Computed values

crystal	space group	system	functional	remark	result
amorphous In-Ga-Zn-O (In:Ga:Zn = 1:1:4)	-	H atom (neighbours In at 1.80 Å (which has 4 O), Zn at 1.95 Å (4 O); nearest O at 2.60 and 2.67 Å) at an O vacancy holding one H (charge +1; as H on metal; the missing O was bonded to 1 In, 1 Ga and 1 Zn; nearest metals In at 1.8 Å, Zn at 2.5 Å, Ga at 2.6 Å, In at 3.2 Å and Zn at 3.4 Å)	HSE06 on r2SCAN geometries	such values missed their lab check, which had only other elements; a learned potential made the glass	²H quadrupole coupling constant C_Q 0.049 MHz; η$_{Q}$ 0.34
cyclo[C(CH2CH3)(SiCl3)CHCHCHCH] adsorbed on Ni/Si-terminated NiSi(010) (axes b < a < c)	-	-	optB88-vdW//rev-vdW-DF2	the same calculation in rev-vdW-DF2 missed its lab check on binding energies	harmonic Gibbs free energy of adsorption at 10 Pa and 200 °C -0.54 eV; harmonic Gibbs free energy of adsorption at 10 Pa and 300 °C -0.21 eV; harmonic Gibbs free energy of adsorption at 10 Pa and 400 °C 0.11 eV
cubic CoSi (cobalt monosilicide)	P2$_{1}$3, no. 198	randomly distributed Si_Co substitutional defects, 12.0 defects per 100 lattice sites, i.e. 24% of the Co sublattice, static lattice, directionally averaged	LDA + Kubo-Greenwood on PBEsol geometries	not checked against measurements; the lattice partly rebuilt itself on relaxing; a cell changed shape, which a film might not allow; not fully relaxed	residual electrical resistivity 249 μΩ cm; concentration-normalised residual resistivity of the defects 21 μΩ cm per % of sites
hexagonal ScAuSi	P$\bar{6}$m2, no. 187	crystal structure from r2SCAN	HSE06	-	ρ₀λ product along a (constant mean free path approximation) 124 ×10⁻¹⁶ Ω m²; ρλ along the c axis at constant λ 137 ×10⁻¹⁶ Ω m²; resistivity-mean free path product ρλ in the constant-λ approximation (from the orientationally averaged conductivity) 128 ×10⁻¹⁶ Ω m²
the aqueous cleavage of the Si-Ge bond of Si(GeH3)(OH)2-GeH3 (a cluster model of SiGe) by HF with acetic acid	-	3 further explicit waters, etchant at 1 mol/L, its parts already together, associative path	PBE0-D3(BJ)/SMD//B3LYP-D4	this method missed its lab check; the change with temperature is unreliable; ωB97M-V's barriers for Ge and SiGe are far above those from measured etch rates	decadic logarithm of the Eyring–Polanyi rate per bond in s⁻¹ at 80 °C with the pre-formed etchant complex at 1 mol dm⁻³ 3.1
HF adsorbed on Ge(110)-(1×1)-H with monolayer H termination of the top Ge atoms	-	molecular adsorbate, areal density 0.74 nm⁻²	rev-vdW-DF2//r2SCAN+rVV10	not checked against measurements	adsorption energy (negative if bound) -0.14 eV
hydroxylated (110) face of rutile SnO$_{2}$ with 4.7 terminal OH and 4.7 bridging OH per nm²	-	reaction O-H* + SnI4 → O-SnI3* + HI (first ligand exchange), slab model with a 1.29 nm² lateral cell	r2SCAN+rVV10	not checked against measurements; other bonds change too; sensitive to the slab's thickness	reaction energy from separated reactants to separated products 0.32 eV; ΔE$_{rxn}$ from the separated reactants to the adsorbed products, prior to desorption 0.50 eV
(100) silicon with a 2×1 dimer reconstruction and every dimer atom singly H-terminated	-	etch step (*Si)SiBr3 + HBr(g) → *SiH + SiBr4(g) (HBr breaking the last Si-Si back bond; once the site has reacted with 2 HBr), simulation box with 1.18 nm² in-plane area	transition-state theory on rev-vdW-DF2//r2SCAN+rVV10	r2SCAN+rVV10 missed its lab check on barriers; a lower path may exist	log10 reaction rate (s⁻¹ per free site, from gas, 1 Torr, 25 °C) -21.2; log10 reaction rate (s⁻¹ per free site, from gas, 1 Torr, 250 °C) -10.9; log10 reaction rate (s⁻¹ per free site, from gas, 1 Torr, 600 °C) -5.3; common logarithm of the rate coefficient in s⁻¹ for crossing the barrier from the adsorbed state at 25 °C -15.3; common logarithm of the rate coefficient in s⁻¹ for crossing the barrier from the adsorbed state at 250 °C -3.7
gas-phase dissociative ionization e⁻ + SiPh(OMe) → SiPh⁺ + OCH3 + 2 e⁻	-	-	r2SCAN-D4//ωB97X-D3(BJ)	not checked against measurements	thermochemical threshold at 0 K 11.07 eV
polar orthorhombic (Pca21) HfO$_{2}$ with Gd on 12.5% of the cation sites and compensating vacancies on 3.12% of the O sites	-	fully relaxed (zero stress), one Hf$_{28}$Gd$_{4}$O$_{62}$ SQS realization, single ferroelectric domain, Voigt axes 1 ∥ long lattice vector and 3 ∥ P counted from fluorite	LDA	not checked against measurements	e$_{33}$ -0.88 C m⁻²; e$_{31}$ 0.11 C m⁻²; e$_{32}$ -1.00 C m⁻²; e$_{15}$ 0.32 C m⁻²; e$_{24}$ 0.78 C m⁻²
amorphous InGaZnO4	-	O atom (bonded to 1 In, 1 Ga and 1 Zn at 1.84 to 2.16 Å), defect-free, quenched sample 3	HSE06 on r2SCAN geometries	such values missed their lab check; a learned potential made the glass	¹⁷O QCC (C_Q) 5.65 MHz
an adlayer of atomic H on Hf/N-terminated HfN(100)	-	1.03 nm² cell	rev-vdW-DF2	the program warned about an electronic state	eΦ at an adsorbate coverage of 1.0 per nm² 3.29 eV; mean net charge per adsorbate from Bader analysis, coverage 1.0 per nm² -0.60 e; eΦ at an adsorbate coverage of 3.9 per nm² 4.91 eV; mean net charge per adsorbate from Bader analysis, coverage 3.9 per nm² -0.56 e; eΦ at an adsorbate coverage of 9.7 per nm² 4.67 eV; mean net charge per adsorbate from Bader analysis, coverage 9.7 per nm² -0.51 e